Computed values

formula	system	method	remark	log₁₀ of uptake rate on Mo(110) over hydroxylated Si3N4 (lower limit, 150 °C)	log₁₀ of uptake rate on Mo(110) over hydroxylated Si3N4 (lower limit, 250 °C)	log₁₀ of uptake rate on Mo(110) over hydroxylated Si3N4 (lower limit, 350 °C)	upper-bound estimate of the decadic logarithm of the uptake-rate ratio of Mo(110) to hydroxylated Si3N4 at 150 °C	upper-bound estimate of the decadic logarithm of the uptake-rate ratio of Mo(110) to hydroxylated Si3N4 at 250 °C	upper-bound estimate of the decadic logarithm of the uptake-rate ratio of Mo(110) to hydroxylated Si3N4 at 350 °C
bare Mo(110) vs. the (0001) face of β-Si3N4 with 6.0 OH and 6.0 NH per nm²	initial uptake of tricarbonyl(cycloheptatriene)molybdenum with no inhibitor, P_prec = 10 Pa	transition-state theory on rev-vdW-DF2//r2SCAN+rVV10 (no better than guessing on published processes)	this method missed its lab check on sticking probabilities; first steps on ideal surfaces, not a film's selectivity; the limits are for a further step that takes 1 s or no time; the slab has a lower form; this approach missed its lab check on selectivity; uptake on Mo(110) may be too high; uptake on hydroxylated Si3N4 may be too high	14.0	12.6	11.6	15.4	14.8	13.3